DFT results

| compound | case | theory | remark | result |
|---|---|---|---|---|
| Ru(0001) (clean surface) | surface Ru atom (bonded to 9 Ru, and to Cl and Ti of the adsorbate; 0.1 Å above the adsorbate-free surface's top heavy atom) beside the adsorbed product of the step TiCl2* → TiCl* + Cl* (earlier: TiCl4 dissociates at its bond to Cl, then the fragment gives Cl to the face), adsorbed at an areal density of 0.99/nm² | RPBE ΔSCF on r²SCAN+rVV10 geometries | its lab check passed, but had no case like this; the product may have lower forms | Ru 3d5/2 BE (vs. E$_{F}$, one-point calibration to experiment) 279.75 eV; Ru 3d5/2 CLS relative to the substrate component -0.24 eV |
| bare RuAl(110) | surface Ru atom (bonded to 6 Al and 4 Ru, and to O of the adsorbate; 0.2 Å above the adsorbate-free surface's top heavy atom; one of 2 alike) beside intact adsorbed O2, coverage 1.00 per nm² | PBEsol ΔSCF on r²SCAN+rVV10 geometries | its lab check passed, but had no case like this; its calibration, in a metal, may not carry over; at best metastable, as a reacted form is lower | Ru 3d5/2 BE (vs. E$_{F}$, one-point calibration to experiment) 279.26 eV |
| HfO$_{2}$(-111) (monoclinic, hydroxylated, 2.3 terminal OH nm⁻² + 2.3 bridging OH nm⁻²) | Ru atom (in C7H9Ru; bonded to 5 C, and to 3 O and Hf of the surface) of the adsorbed product of the step O-H* + Ru(EtCp)(dmpd) → O-Ru(EtCp)* + Hdmpd (dmpd = 2,4-dimethylpentadienyl), adsorbed at an areal density of 0.76/nm² | r²SCAN ΔSCF on r²SCAN+rVV10 geometries | its lab check passed, but had no case like this; its calibration, in a metal, may not carry over; the product may have lower forms; less sure for a transition metal in a compound | Ru 3d5/2 binding energy (referenced to the vacuum level of the adsorbate-free surface, calibrated to one measured line) 285.83 eV |